First-principles data

reaction of Si(NHSiH3)(NH2)2-NHSiH3 (Si3N4 cluster model) with two HF in water to break the Si–N bond, with 3 extra water molecules treated explicitly, 1 mol L⁻¹ preassembled etchant, via an associative pathway
functional: r2SCAN-D4/SMD//B3LYP-D4
remark: this method missed its lab check
relative Gibbs energy of intermediate 3 (adduct, 25 °C, separated reactants = 0): -99.5 kJ/mol
free energy of the H-transfer transition state TS4 relative to the isolated reactants at 25 °C: -70.3 kJ/mol
G(INT4, adduct) − G(separated reactants) at 25 °C: -66.9 kJ/mol
free energy ΔG at 25 °C of transition state 5 (transfer of hydrogen) relative to the free reactants: -68.0 kJ/mol
ΔG for forming the fifth intermediate, an adduct, from the separate reactants at 25 °C: -66.3 kJ/mol
Gibbs free energy of TS6 (Si-N bond cleavage) relative to the separated reactants at 25 °C: -53.7 kJ/mol

the aqueous cleavage of the Si-O bond of SiF3-OAl(OH)2(H2O) (a cluster model of a silicate of Al) by HF2⁻, 3 further explicit waters, etchant at 1 mol/L, a second alternative to the lowest path found, associative path
functional: LC-ωPBE-D3(BJ)/SMD//B3LYP-D4
remark: this method missed its lab check; the metal has fewer neighbors than in many solids, so may react far more easily than its film; the metal may hold too few waters; forms with a further bridge, which can be much lower, were left out
overall free-energy barrier ΔG‡ (25 °C, largest climb from the reactants or any earlier minimum): 52.4 kJ/mol

amorphous oxide with a metal composition of In:Ga:Zn = 5:1:3, O atom (bonded to 4 In; to 3 In without the defect; 2.97 Å from the defect) at an O vacancy holding one H (charge -1; as H on metal; the missing O was bonded to 2 In and 2 Zn; nearest metals In at 1.7 Å, In at 2.0 Å, Zn at 2.3 Å, Zn at 2.9 Å and Ga at 3.6 Å)
functional: LAK on r2SCAN geometries
remark: such values missed their lab check; a learned potential made the glass; it may ionize in a larger cell; metals trap two of the electrons, and in HSE06 such forms are almost never as stable as charge +1
NQCC C_Q for ¹⁷O: 1.56 MHz

bare Ni(111) surface, surface Ni atom (bonded to H and 9 Ni, and to N of the adsorbate; 0.2 Å above the adsorbate-free surface's top heavy atom) beside the adsorbed product of the step NH3 → NH2* + H* (NH3 dissociates at a bond to H), surface concentration Γ = 1.20 nm⁻²
functional: r2SCAN+rVV10
remark: the product may have lower forms
Ni-H bond distance: 1.72 Å
minimum Ni–Ni bond length: 2.45 Å
largest bond length d(Ni–Ni): 2.59 Å
bond length between surface Ni and adsorbate N: 1.94 Å

initially bare GaN(10-10), after adsorbing 12.2 Cl per nm², removal of one surface atom as GaCl3(g), 0.99 nm² cell
functional: RPBE//r2SCAN+rVV10
remark: not checked against measurements; a rebuilt layer, which a real surface needn't reach; an upper bound
minimum removal energy over the sites sampled, any ligands coming from the surface: -0.55 eV

hydroxylated α-Al2O3(0001), with 15.3 bridging OH per nm², reaction O-H* + Ge2H6 → O-GeH3* + GeH4 (first ligand exchange; GeH3 = germyl), 1.37 nm² cell
functional: r2SCAN+rVV10
remark: this method missed its lab check on barriers
transition-state energy above the adsorbed reactants: 1.88 eV
energy of the transition state with respect to the infinitely separated reactants: 1.49 eV
E(TS) − E(adsorbed products): 1.60 eV
overall Ea (max. rise from any state to a later state, incl. desorption): 1.88 eV

single interstitial Sb atom in a-W64B20N16, seeded in the largest open-volume sites and relaxed, site-averaged
functional: r²SCAN
remark: this method missed its lab check; a learned potential made the glass; the glass settled further at some sites; other atoms move most in some hops; single hops understate the barrier to diffusion
energy barrier of the most facile single hop: 2.34 eV
E_sol at the TS of the minimum-barrier hop (vs. bulk Sb): 4.77 eV

gas-phase abstraction Sc(MeCp)3 + CH3 → Sc(cyclo[C(CH2)CHCHCHCH])(MeCp)2 + CH4
functional: transition-state theory with Eckart tunneling on ωB97M-V//ωB97X-D3(BJ)
remark: not checked against measurements
decadic logarithm of the fraction of reactive collisions in the infinite-pressure limit at 100 °C: -8.9
decadic logarithm of the fraction of reactive collisions in the infinite-pressure limit at 200 °C: -8.1
decadic logarithm of the fraction of reactive collisions in the infinite-pressure limit at 300 °C: -7.4
decadic logarithm of the fraction of reactive collisions in the infinite-pressure limit at 400 °C: -6.9

OH-terminated α-cristobalite SiO2(101), 4.9 single SiOH/nm², reaction O-SiH2(NHtBu)* + OH → O-SiH(NHtBu)(OH)* + H (ligand's substitution by a radical; following O-H* + SiH2(NHtBu)2 → O-SiH2(NHtBu)* + tBuNH2; the grafted Si is bonded to one O of the surface), slab model with a 1.63 nm² lateral cell
functional: RPBE//r2SCAN+rVV10
remark: not checked against measurements; other bonds change too
ΔE_rxn from the separated reactants to the separated products: 0.01 eV

amorphous In-Ga-Zn oxide (In:Ga:Zn = 1:3:6), In atom (with a share of the trapped electrons; neighbours O at 2.14, 2.16 and 2.26 Å; nearest metal Zn at 2.56 Å; 3.63 Å from the defect) at interstitial H (charge -1; as a hydroxyl; nearest metals Zn at 2.3 Å, Zn at 2.4 Å, Ga at 2.6 Å, Zn at 2.6 Å and In at 3.0 Å)
functional: LAK on r2SCAN geometries
remark: such values missed their lab check, which had only other elements; a learned potential made the glass; metals trap two of the electrons, and in HSE06 such forms are almost never as stable as charge +1; includes a lasting rearrangement of the glass
C_Q(¹¹⁵In): 389 MHz
EFG asymmetry parameter η: 0.86

interstitial H in non-crystalline In-Mg oxide of metal ratio In:Mg = 5:1, 145-atom cell, configuration 6
functional: r2SCAN + transition-state theory
remark: a learned potential made the glass; the activation energy is too high, to judge by measurements on In-Ga-Zn oxides
log₁₀(D / cm² s⁻¹) in charge state +1 at 100 °C: -22.2
log₁₀(D / cm² s⁻¹) in charge state +1 at 200 °C: -17.9
log₁₀(D / cm² s⁻¹) in charge state +1 at 300 °C: -15.0
log₁₀(D / cm² s⁻¹) in charge state +1 at 400 °C: -13.0

Sn substituting for W at the (211) twin boundary in C11b WSi2, one solute atom per 0.85 nm²
functional: r²SCAN
remark: not checked against measurements
segregation energy at the most stable site, relative to a substitutional site in bulk WSi2 (negative = favorable segregation): -2.44 eV

reaction Zr(CH3)2Cp2* → Zr(cyclo[CCHCHCHCH])(CH3)2(Cp)* + H* on Si-terminated ZrSi2(021) (axes c < a < b)
functional: rev-vdW-DF2
remark: this method missed its lab check; a lower path, on which other bonds change too, may exist
Ea from the adsorbed reactant: 1.12 eV
energy of the activated complex relative to the reactant in the gas phase: -0.11 eV

amorphous In-Ga-Zn oxide (In:Ga:Zn = 2:1:3), O atom (bonded to 2 In and 2 Zn; 3.58 Å from the defect) at an O vacancy with one H 2.2 Å away (charge -1; as H on metal; the missing O was bonded to 1 Ga and 2 Zn; the metals nearest to the vacant site are In at 1.6 Å, In at 1.8 Å, Ga at 2.5 Å, Zn at 2.6 Å and Zn at 3.2 Å)
functional: r²SCAN
remark: not checked against measurements; a learned potential made the glass; the structure isn't a minimum in HSE06; metals trap two of the electrons, and in HSE06 such forms are almost never as stable as charge +1; includes a lasting rearrangement of the glass; without the cell's charged background, about 0.2 eV higher per unit of positive charge; with the core hole its sign may differ
initial-state O 1s binding energy relative to the average for oxygen in the defect-free film: 0.23 eV
initial-state O 1s core-level binding energy shift relative to the same atom in the defect-free structure: -0.39 eV

glassy Hf2Si2O5N2, reaction Hf-N + H2 → Hf-H + H-N of one molecule with one Hf-N bond, Hf–N 2.22 Å, one bond taken as typical, target Hf linked to 3 O and 4 N, outgoing N linked to 4 Hf at 94°/112°/113° to the bond
functional: PBE0-D3(BJ) on r2SCAN+rVV10 geometries
remark: barely checked against measurements; a learned potential made the glass; other bonds change too; probably about 0.2 eV too low, to judge by coupled cluster on molecules; the search is unsure in glasses with a metal; the attacked bond doesn't fully break
energy barrier relative to the most stable pre-reaction complex at the bond: 1.76 eV

a-Ga-Zn-O (cation ratio Ga:Zn = 1:1), Zn atom (bonded to 4 O; 3.20 Å from the defect) at interstitial H (charge +1; as a hydroxyl; nearest metals Ga at 2.4 Å, Zn at 2.6 Å, Zn at 2.6 Å, Ga at 2.6 Å and Zn at 2.7 Å)
functional: r²SCAN
remark: not checked against measurements; a learned potential made the glass; without the cell's charged background, about 0.2 eV higher per unit of positive charge; with the core hole its sign may differ
initial-state Zn 1s binding energy relative to the average for zinc in the defect-free film: -0.11 eV
initial-state Zn 1s core-level binding energy shift relative to the same atom in the defect-free structure: 0.17 eV

homogeneous gas-phase protolytic reaction between Al(C2H5)2Cl and HCl producing Al(C2H5)Cl2 and C2H6
functional: transition-state theory with Eckart tunneling on r2SCAN-D4//ωB97X-D3(BJ)
remark: the same calculation in ωB97M-V missed its lab check on rates
common logarithm of the high-pressure limiting rate coefficient in cm³ molecule⁻¹ s⁻¹ at 100 °C: -11.3
common logarithm of the high-pressure limiting rate coefficient in cm³ molecule⁻¹ s⁻¹ at 200 °C: -11.7
common logarithm of the high-pressure limiting rate coefficient in cm³ molecule⁻¹ s⁻¹ at 300 °C: -11.9
common logarithm of the high-pressure limiting rate coefficient in cm³ molecule⁻¹ s⁻¹ at 400 °C: -12.1

F-covered RuAl(110) (4.0 F/nm² on the terrace), etch step *RuF2 + *F → RuF3(g) (the Ru is an adatom, and takes F from the terrace), periodic surface cell, 1.00 nm² in area
functional: RPBE//r2SCAN+rVV10
remark: not checked against measurements; its electronic state is in doubt; r2SCAN+rVV10's magnetism here may be an artefact
reaction energy with the products still adsorbed: 0.78 eV
reaction energy, final state the adsorbed product in its most stable form found: -0.09 eV

gas-phase reaction CoCp2 + Si(NH2)4 → Co(NH2)Cp + Si(NH2)3(cyclo[CHCHCHCHCH]), second reactant: a molecular model of an amino group; surface modeled: silicon nitride
functional: transition-state theory with Eckart tunneling on PBE0-D3(BJ)//ωB97X-D3(BJ)
remark: not checked against measurements; another of the model's groups binds in the highest saddle, which may lie too low; needs a change of spin, so may be far slower; a path in another spin may be far faster
log₁₀ k∞(100 °C) on the quartet PES (k∞ in cm³ molecule⁻¹ s⁻¹): -30.3
log₁₀ k∞(200 °C) on the quartet PES (k∞ in cm³ molecule⁻¹ s⁻¹): -27.1
log₁₀ k∞(300 °C) on the quartet PES (k∞ in cm³ molecule⁻¹ s⁻¹): -25.0
log₁₀ k∞(400 °C) on the quartet PES (k∞ in cm³ molecule⁻¹ s⁻¹): -23.5

hexagonal TaN [P-6m2], rhenium impurity atoms dissolved, chemical-potential range limited by precipitation of the pure elements or by vacancies forming spontaneously, without other compounds as competing phases
functional: r²SCAN
remark: not checked against measurements
equilibrium Ea for interstitial diffusion from the ground-state site, Ta-rich: 11.78 eV
equilibrium Ea for interstitial diffusion from the ground-state site, N-rich: 14.44 eV

β-Si3N4(0001) with 6.0 Cl and 6.0 NH per nm², etch step (*N)SiCl3 + HCl(g) + H2O(g) → *NH + H2O(g) + SiCl4(g) (HCl breaking the last Si-N back bond, with H2O as the proton's relay; once the site has reacted with 2 HCl), 1.50 nm² cell
functional: HSE06-D3(BJ)//r2SCAN+rVV10
remark: r2SCAN+rVV10 missed its lab check on barriers; includes the strain of a crowded layer
intrinsic activation barrier (referenced to the adsorbed reactants): 1.56 eV
ETS (relative to separated reactants): 0.94 eV
E(TS) − E(adsorbed products): 2.77 eV
overall Ea (max. rise from any state to a later one, incl. desorption): 1.56 eV

Pb-doped Si3Ge (P-4m2, 2.08% of Si sites substituted, 7.5×10²⁰ cm⁻³), chemically ordered alloy, supercell of neutral dopants, mm2 dopant site with 2 Si and 2 Ge nearest neighbors, lattice constants from undoped r2SCAN, SOC not included
functional: HSE06 on r2SCAN geometries
remark: not checked against measurements; another form is close in energy, and other methods may prefer it
relative conduction band velocity at EF assuming one electron per dopant (doped over undoped, with the dopant-array band-folding correction): 1
fraction of spectral weight remaining in the unfolded conduction band at the one-electron-per-dopant filling level: 97 %
fraction of conduction-band weight on lead at the level one electron per dopant would fill to: 2.5 %
CB weight on replaced host atom (undoped, at EF for n = N_dopant): 1.5 %

fluorine substituting for oxygen in amorphous indium gallium zinc oxide (In:Ga:Zn = 3:1:1)
functional: r²SCAN
remark: a learned potential made the glass; not checked against measurements; a lower hop is often missed; one hop doesn't show how mobile it is
σ over sites of the minimum single-hop migration barrier, F at q = +1: 0.67 eV

cubic Ag [Fm-3m], Ag-vacancy-assisted migration of Ag-site Pt, path: the lowest for long-range travel
functional: RPBE
remark: a rival form or path lies close; the same calculation in PBEsol missed its lab check
pressure derivative of the migration barrier, dE_m/dP: 4.3 Å3
strain derivative of the migration barrier for biaxial strain in the (111) plane (tensile positive), minimum over orientations: -31 meV/%
biaxial strain sensitivity of the activation energy for migration, (111) plane, tension positive, signed maximum over orientations: -16 meV/%
minimum strain derivative of the migration barrier over orientations, uniaxial stress along [100] (tensile strain positive): -57 meV/%
maximum strain derivative of the migration barrier over orientations, uniaxial stress along [100] (tensile strain positive): 24 meV/%